| Crystal | Case | Functional | Remark | Core-level In 3d binding-energy shift (relative to its element's mean in the defect-free film) [eV] |
|---|---|---|---|---|
| amorphous InGaZnO4 of low density (4.75 g/cm³) | In atom (neighbours O at 2.11, 2.14, 2.32, 2.43 and 2.56 Å; H at 1.79 Å; nearest metal Ga at 3.01 Å; 1.79 Å from the defect) at interstitial H (charge -1; as H on metal; nearest metals In at 1.8 Å, Ga at 2.8 Å, In at 3.1 Å, In at 3.1 Å and Zn at 3.2 Å) | HSE06 ΔSCF on r2SCAN geometries | not checked against measurements; a learned potential made the glass; usually not the lowest form at this charge; without the cell's charged background, about 0.2 eV higher per unit of positive charge | -0.13 |
| indium zinc oxide (amorphous, 5 In per 1 Zn) | In atom (neighbours O at 2.03, 2.09, 2.10, 2.13 and 2.32 Å; nearest metal In at 3.10 Å; 2.57 Å from the defect) at interstitial H (charge +1; as a hydroxyl; nearest metals In at 2.6 Å, In at 2.7 Å, In at 2.9 Å, In at 3.0 Å and In at 3.2 Å) | LAK ΔSCF on r2SCAN geometries | not checked against measurements; a learned potential made the glass; without the cell's charged background, about 0.2 eV higher per unit of positive charge | 0.19 |
| a-InGaZnO (In:Ga:Zn = 1:1:2) | In atom (neighbours O at 2.08, 2.12, 2.17 and 2.42 Å; H at 1.73 Å; nearest metal Zn at 3.05 Å; 1.73 Å from the defect) at an O vacancy holding two H (charge 0; as two H on metals; the missing O was bonded to 3 In and 1 Zn; nearest metals In at 2.1 Å, Zn at 2.3 Å, In at 2.5 Å, In at 2.6 Å and Zn at 3.4 Å) | HSE06 ΔSCF on r2SCAN geometries | not checked against measurements; a learned potential made the glass; includes a lasting rearrangement of the glass | 0.34 |
| indium zinc oxide (amorphous, 1 In per 1 Zn) | In atom (with a share of the trapped electrons; neighbours O at 2.10, 2.17, 2.24, 2.37 and 2.49 Å; nearest metal In at 3.07 Å; 1.82 Å from the defect) at an O vacancy holding one H (charge -1; as H on metal; the missing O was bonded to 2 In and 1 Zn; nearest metals In at 1.6 Å, In at 1.8 Å, Zn at 2.3 Å, In at 3.2 Å and In at 3.3 Å) | LAK ΔSCF on r2SCAN geometries | not checked against measurements; a learned potential made the glass; the structure isn't a minimum in HSE06; it may ionize in a larger cell; metals trap two of the electrons, and in HSE06 such forms are almost never as stable as charge +1; without the cell's charged background, about 0.2 eV higher per unit of positive charge | -0.03 |
| indium gallium oxide (amorphous, 3 In per 1 Ga) | In atom (with a share of the trapped electrons; neighbours O at 2.11, 2.15, 2.16, 2.25 and 2.35 Å; nearest metal In at 2.72 Å; 3.14 Å from the defect) at interstitial H (charge -1; as a hydroxyl; nearest metals In at 2.6 Å, In at 2.6 Å, In at 2.6 Å, In at 2.8 Å and In at 3.1 Å) | r2SCAN ΔSCF | not checked against measurements; a learned potential made the glass; it may ionize in a larger cell; metals trap two of the electrons, and in HSE06 such forms are almost never as stable as charge +1; includes a lasting rearrangement of the glass; without the cell's charged background, about 0.2 eV higher per unit of positive charge | -0.92 |
| a-InGaZnO (In:Ga:Zn = 1:3:2) | In atom (neighbours O at 2.06, 2.12, 2.15 and 2.17 Å; H at 1.82 Å; nearest metal Zn at 2.95 Å; 1.82 Å from the defect) at interstitial H (charge -1; as H on metal; nearest metals In at 1.8 Å, Ga at 2.7 Å, Ga at 2.7 Å, Zn at 2.8 Å and Zn at 2.9 Å) | HSE06 ΔSCF on r2SCAN geometries | not checked against measurements; a learned potential made the glass; usually not the lowest form at this charge; without the cell's charged background, about 0.2 eV higher per unit of positive charge | -0.60 |
| amorphous-phase In2O3 | In atom (neighbours O at 2.10, 2.15, 2.20, 2.21, 2.22 and 2.23 Å; nearest metal In at 3.20 Å; 2.76 Å from the defect) at interstitial H (charge +1; as a hydroxyl; nearest metals In at 2.5 Å, In at 2.5 Å, In at 2.6 Å, In at 2.7 Å and In at 2.8 Å) | HSE06 ΔSCF on r2SCAN geometries | not checked against measurements; a learned potential made the glass; without the cell's charged background, about 0.2 eV higher per unit of positive charge | -0.14 |
| amorphous In-Ga-Zn oxide (In:Ga:Zn = 4:2:3) | In atom (with a share of the trapped electrons; neighbours O at 2.20, 2.21, 2.33, 2.37 and 2.39 Å; nearest metal In at 3.18 Å; 2.86 Å from the defect) at interstitial H (charge -1; as a hydroxyl; nearest metals Zn at 2.5 Å, In at 2.7 Å, In at 2.7 Å, In at 2.9 Å and Ga at 3.1 Å) | HSE06 ΔSCF on r2SCAN geometries | not checked against measurements; a learned potential made the glass; it may ionize in a larger cell; metals trap two of the electrons, and in HSE06 such forms are almost never as stable as charge +1; without the cell's charged background, about 0.2 eV higher per unit of positive charge | -0.18 |
| a-InGaZnO (In:Ga:Zn = 2:3:1) | In atom (with a share of the trapped electrons; neighbours O at 2.13, 2.21, 2.22 and 2.42 Å; nearest metal Ga at 2.69 Å; 2.03 Å from the defect) at an O vacancy (charge 0; the missing O was bonded to 1 In, 1 Ga and 1 Zn; nearest metals Ga at 1.4 Å, Zn at 2.0 Å, In at 2.0 Å, In at 3.3 Å and Zn at 3.4 Å) | r2SCAN ΔSCF | not checked against measurements; a learned potential made the glass | -0.31 |
| indium gallium oxide (amorphous, 1 In per 1 Ga) | In atom (neighbours O at 2.03, 2.12, 2.13, 2.23 and 2.29 Å; nearest metal Ga at 3.09 Å; 2.73 Å from the defect) at interstitial H (charge +1; as a hydroxyl; nearest metals Ga at 2.4 Å, In at 2.7 Å, In at 2.8 Å, Ga at 3.1 Å and Ga at 3.3 Å) | LAK ΔSCF on r2SCAN geometries | not checked against measurements; a learned potential made the glass; without the cell's charged background, about 0.2 eV higher per unit of positive charge | 0.28 |
| a-InGaZnO (In:Ga:Zn = 4:1:1) | In atom (with a share of the trapped electrons; neighbours O at 2.06, 2.10 and 2.16 Å; nearest metal In at 2.90 Å; 3.69 Å from the defect) at an O vacancy holding one H (charge -1; as H on metal; the missing O was bonded to 4 In; nearest metals In at 1.8 Å, In at 2.0 Å, In at 2.6 Å, In at 2.8 Å and In at 3.4 Å) | HSE06 ΔSCF on r2SCAN geometries | not checked against measurements; a learned potential made the glass; it may ionize in a larger cell; metals trap two of the electrons, and in HSE06 such forms are almost never as stable as charge +1; without the cell's charged background, about 0.2 eV higher per unit of positive charge | -0.51 |
| a-InGaZnO (In:Ga:Zn = 2:1:1) | In atom (neighbours O at 2.09, 2.16, 2.17, 2.24 and 2.33 Å; H at 1.88 Å; nearest metal Ga at 3.07 Å; 1.88 Å from the defect) at interstitial H (charge -1; as H on metal; nearest metals In at 1.9 Å, In at 1.9 Å, In at 2.9 Å, Zn at 3.3 Å and Ga at 3.4 Å) | LAK ΔSCF on r2SCAN geometries | not checked against measurements; a learned potential made the glass; usually not the lowest form at this charge; without the cell's charged background, about 0.2 eV higher per unit of positive charge | -0.30 |